First-principles data

Compound & System & Method & Remark & Result \\
\hline
Al_Si near the SiO$_2$/Al$_{0.25}$Ga$_{0.75}$N polar-face interfaces & 2.4 Å on the a-SiO$_2$ side of interface 1, Al$_{0.25}$Ga$_{0.75}$N(0001) metal face, site bonded to 4 O atoms & HISS & one site in one model; the same calculation in HSE06 missed its lab check & Fermi level position above the Al$_{0.25}$Ga$_{0.75}$N VBM where the stable charge state changes between 0 and -1 0.52 eV \\
Ga on Si's site near the interface of Si3N4 on the polar faces of Al0.25Ga0.75N & 2.8 Å into the amorphous Si3N4 from interface 2, the N face, (000-1), of Al0.25Ga0.75N against Si3N4, at a site bonded to 4 N & r2SCAN & one site in one model; one charge is only metastable; not converged with the cell's size; the same calculation in HSE06 missed its lab check & Fermi level position above the Al$_{0.25}$Ga$_{0.75}$N VBM where the stable charge state changes between -1 and -2 4.37 eV; Fermi level position above the Al$_{0.25}$Ga$_{0.75}$N VBM where the stable charge state changes between -1 and -3 3.98 eV \\